At the r2SCAN+rVV10 level, UCr2Rb2S6 in C2/m shows a C11 of 91.7 GPa, a C12 of 35.0 GPa, a C13 of 19.9 GPa, a C22 of 91.3 GPa, a C23 of 22.6 GPa and a C33 of 74.8 GPa.